Computed values

Formula & System & Theory & Result \\
\hline
second transition state in the aqueous cleavage of the Si-Cl bond of SiCl(OH)2-Cl by HF & 3 further explicit waters, etchant at 1 mol/L, associative path; at this point: Si-Cl breaks & ωB97M-V/SMD//B3LYP-D4 & Si–Cl(leaving group) Wiberg bond index 0.39; IAO charge on the central Si atom 1.74 e; q$_{IAO}$(leaving Cl) -0.67 e \\
Si(OSiH$_3$)$_2$(OH)-Cl in aqueous solution & prior to attack on the bond marked by the dash & ωB97M-V/SMD//B3LYP-D4 & Si–Cl(leaving group) Wiberg bond index 0.83; IAO charge on the central Si atom 1.80 e; q$_{IAO}$(leaving Cl) -0.38 e; orbital energy of the HOMO -11.177 eV; LUMO energy level (E$_{LUMO}$, potentially a diffuse state) 0.608 eV \\
intermediate in the aqueous cleavage of the Si-Cl bond of SiCl(OH)2-Cl by HF2⁻ & 3 further explicit waters, etchant at 1 mol/L, associative path; at this point: adduct & ωB97M-V/SMD//B3LYP-D4 & Si–Cl(leaving group) Wiberg bond index 0.53; IAO charge on the central Si atom 1.72 e; q$_{IAO}$(leaving Cl) -0.54 e; WBI(Si–F, new bond) 0.59 \\
the second transition state in the aqueous cleavage of the Si-Cl bond of SiCl3-Cl by HF & 3 further explicit waters, etchant at 1 mol/L, associative path; at this point: Si-Cl breaks & ωB97M-V/SMD//B3LYP-D4 & Si–Cl(leaving group) Wiberg bond index 0.28; IAO charge on the central Si atom 1.36 e; q$_{IAO}$(leaving Cl) -0.64 e \\